DFT results

C_Si in WSi2(112) (tetragonal phase, Si termination, depth 4.4 Å)
functional: rev-vdW-DF2
h_C above the clean-surface top atomic plane: -4.82 angstrom
off-centre displacement of the carbon atom: 0.71 angstrom
r(C–nearest Si): 2.04 angstrom
r(C–nearest W): 2.22 angstrom
Bader charge of the carbon atom: -1.29 e
Δr_max (host atoms): 0.27 angstrom

C in place of one Ni atom in the top plane of the ferromagnetic Ni(111) surface, C relaxes off the site
functional: rev-vdW-DF2
h_C above the clean-surface top atomic plane: -0.78 angstrom
off-centre displacement of the carbon atom: 1.56 angstrom
r(C–nearest Ni): 1.81 angstrom
Bader charge of the carbon atom: -0.62 e
change in the slab's magnetic moment: -3.0 μB
Δr_max (host atoms): 0.16 angstrom

TS for inward diffusion of C at Mo(110), 1.8 C atoms/nm², between its most stable site up to 2.15 Å deep and that 2.15 to 4.3 Å deep
functional: rev-vdW-DF2
h_C above the clean-surface top atomic plane: -2.64 angstrom
r(C–nearest Mo): 2.00 angstrom
Bader charge of the carbon atom: -1.26 e

C(ads) on the Si-terminated (111) face of CoSi2, 2.0 C atoms/nm², most stable site
functional: rev-vdW-DF2
h_C above the clean-surface top atomic plane: 0.19 angstrom
r(C–nearest Si): 1.86 angstrom
r(C–nearest Co): 1.94 angstrom
Bader charge of the carbon atom: -1.95 e

C substituting for one Ru atom at a depth of 1.3 Å in Al-terminated RuAl(100), C relaxes off the site
functional: rev-vdW-DF2
h_C above the clean-surface top atomic plane: 0.72 angstrom
off-centre displacement of the carbon atom: 1.98 angstrom
r(C–nearest Al): 2.02 angstrom
Bader charge of the carbon atom: -2.62 e
Δr_max (host atoms): 0.24 angstrom

transition state for diffusion of C into the stepped Ir(211) surface, 1.4 C atoms/nm², between its most stable site up to 2.15 Å deep and that 2.15 to 4.3 Å deep
functional: rev-vdW-DF2
h_C above the clean-surface top atomic plane: -3.02 angstrom
r(C–nearest Ir): 1.86 angstrom
Bader charge of the carbon atom: -0.44 e

C substituting for one Co atom 1.9 Å beneath the (0001) surface of ferromagnetic Co, C relaxes off the site
functional: rev-vdW-DF2
h_C above the clean-surface top atomic plane: -2.81 angstrom
off-centre displacement of the carbon atom: 1.53 angstrom
r(C–nearest Co): 1.82 angstrom
Bader charge of the carbon atom: -0.71 e
change in the slab's magnetic moment: -3.4 μB
Δr_max (host atoms): 0.09 angstrom

TS for inward diffusion of C at Ta(110), 1.6 C atoms/nm², between its most stable site up to 2.15 Å deep and that 2.15 to 4.3 Å deep
functional: rev-vdW-DF2
h_C above the clean-surface top atomic plane: -2.81 angstrom
r(C–nearest Ta): 2.06 angstrom
Bader charge of the carbon atom: -1.60 e

C in place of one Ti atom 4.5 Å below the Si-terminated C49-TiSi2(021) surface, axes a < c < b, C relaxes off the site
functional: rev-vdW-DF2
remark: the real surface would probably be partly covered by its own adatoms
h_C above the clean-surface top atomic plane: -2.83 angstrom
off-centre displacement of the carbon atom: 1.88 angstrom
r(C–nearest Si): 1.84 angstrom
r(C–nearest Ti): 2.09 angstrom
Bader charge of the carbon atom: -2.29 e
Δr_max (host atoms): 0.36 angstrom

C in place of one Si atom in the top plane of the Si-terminated NiSi2(111) surface, C relaxes off the site
functional: rev-vdW-DF2
h_C above the clean-surface top atomic plane: -0.69 angstrom
off-centre displacement of the carbon atom: 0.80 angstrom
r(C–nearest Si): 1.96 angstrom
r(C–nearest Ni): 1.98 angstrom
Bader charge of the carbon atom: -1.36 e
Δr_max (host atoms): 0.43 angstrom

substitutional carbon impurity on a host site 2.2 Å below the stepped (211) face of rhodium, C relaxes off the site
functional: rev-vdW-DF2
remark: metastable, as a structure with a displaced host atom lies lower
h_C above the clean-surface top atomic plane: -0.46 angstrom
off-centre displacement of the carbon atom: 2.13 angstrom
r(C–nearest Rh): 1.94 angstrom
Bader charge of the carbon atom: -0.42 e
Δr_max (host atoms): 0.07 angstrom

C in place of one Al atom in the top plane of the Al/Rh-terminated RhAl(110) surface, C relaxes off the site
functional: rev-vdW-DF2
h_C above the clean-surface top atomic plane: -0.04 angstrom
off-centre displacement of the carbon atom: 1.19 angstrom
r(C–nearest Rh): 1.92 angstrom
r(C–nearest Al): 2.12 angstrom
Bader charge of the carbon atom: -0.75 e
Δr_max (host atoms): 0.36 angstrom